{"formula": "tetragonal TiNbWAl5", "sg": "P4/mmm", "xc": "PET-MAD-S 1.6 (machine-learned potential)", "remark": "without LO-TO splitting", "highest optical phonon frequency at Γ [1/cm]": 335}